Calculated properties

Task: estimate the r²SCAN result for tetragonal La<sub>3</sub>Ta<sub>2</sub>N<sub>6</sub> (I4/mmm, tetragonal).
Answer: ΔH<sub>f</sub> -1.6 eV per atom

Task: estimate the r²SCAN result for monoclinic IrSb<sub>2</sub> (P2<sub>1</sub>/c, monoclinic).
Answer: ΔH<sub>f</sub> -0.4 eV per atom

Task: estimate the HSE06 result for tetragonal ordered Ga<sub>0.5</sub>Al<sub>0.5</sub>P (P-4m2, tetragonal).
Answer: ΔH<sub>f</sub> -0.6 eV per atom

Q: What does r²SCAN give for tetragonal Sr<sub>3</sub>OsO<sub>7</sub> (P4/mbm, tetragonal)?
A: The ΔH<sub>f</sub> is -2.2 eV per atom.